First-principles data

compound; case; method; remark; result
slab of Si(111) in which every first-layer atom is bonded to one OH; etch step (*Si)3Si(OH) + H2O(g) → (*Si)2Si(OH)2 + *SiH (H2O breaking the Si-Si back bond), cell area 1.15 nm²; r²SCAN+rVV10; not checked against measurements; "adsorption energy E_ads before reaction (negative = exothermic) -0.84 eV; energy change on forming the product from the separated reactants -0.52 eV"
amorphous SiO2 carrying 2.1 O-bound trimethylsilyl groups and 2.1 OH on each square nanometer; etch step (*O)3Si(OSi(CH3)3) + H2O(g) → (*O)3Si(OH) + Si(CH3)3(OH)(g) (H2O replacing OSi(CH3)3), Si site, reactant r(Si-O) = 1.59, 1.61, 1.65, 1.65 Å, rupture of the 1.59 Å bond, A_cell = 1.45 nm²; HSE06-D3(BJ)//r²SCAN+rVV10 with a ωB97M-V cluster correction; "not checked against measurements; one patch of a glass that a learned potential made; one site of one small amorphous model"; "adsorption energy E_ads before reaction (negative = exothermic) -0.31 eV; overall reaction energy (isolated reactants to isolated products) 0.35 eV; ΔE_rxn from isolated reactants to adsorbed products (before desorption) -0.20 eV; desorption energy E_des of the volatile product 0.55 eV"
Ge(100)-(2×1), with one H on each dimer atom; etch step (*Ge)2(*GeH)Ge• + CF4(g) → (*Ge)2(*GeH)GeF + CF3(g) (the dangling bond taking F from CF4), 1.28 nm² cell; HSE06-D3(BJ)//r²SCAN+rVV10; not checked against measurements; "adsorption energy E_ads before reaction (negative = exothermic) -0.16 eV; overall reaction energy (isolated reactants to isolated products) 0.77 eV; ΔE_rxn from isolated reactants to adsorbed products (before desorption) 0.63 eV; desorption energy E_des of the volatile product 0.14 eV"
bare a-Al2O3; ligand transfer O* + TiF4 → O-TiF3* + F*, which hands F to a top Al atom (originally bonded to 3 O), 1.11 nm² supercell; HSE06-D3(BJ)//r²SCAN+rVV10; "not checked against measurements; one patch of a glass that a learned potential made"; E_ads before reaction (negative = bound) -2.65 eV
monoclinic HfO2(-111) with hydroxyl coverages of 2.3 OH/nm² (terminal) and 2.3 OH/nm² (bridging); reaction O-H* + W(NtBu)2(NMe2)2 → O-W(NtBu)2(NMe2)* + HNMe2 (first ligand exchange), 1.31 nm² supercell; r²SCAN+rVV10; not checked against measurements; "E_ads before reaction (negative = bound) -2.05 eV; reaction energy ΔE, separated reactants → separated products -0.87 eV; reaction energy at the most stable site found, from separated reactants to separated products -2.76 eV; energy of reaction from isolated reactants to adsorbed products, before any product desorbs -1.90 eV; energy of desorption of the gaseous product 1.03 eV"
β-Si3N4(0001) functionalized with 6.0 NH2 and 6.0 NH per square nanometer; reaction N-H* + B(OiPr)3 → N-B(OiPr)2* + iPrOH (first ligand exchange), cell area 1.50 nm²; RPBE//r²SCAN+rVV10; not checked against measurements; "adsorption energy E_ads of the reactant (negative = exothermic) 0.48 eV; overall reaction energy ΔE (isolated reactants → isolated products) 0.62 eV; E(adsorbed products before desorption) − E(separated reactants) 0.97 eV; volatile by-product desorption energy -0.35 eV"
AlN(0001)-2x2 (clean, with Al adatoms); "reaction Zn(C2H5)2(g) → ZnC2H5* + C2H5* (dissociative adsorption; ZnC2H5 goes to the Al adatom and C2H5 to the Al rest atom) at an adatom and the nearest rest atom (bare Al and bare Al), cell area 1.00 nm²"; RPBE//r²SCAN+rVV10; not checked against measurements; "adsorption energy E_ads of the reactant (negative = exothermic) 0.35 eV; E(product) − E(separated reactants) -0.96 eV"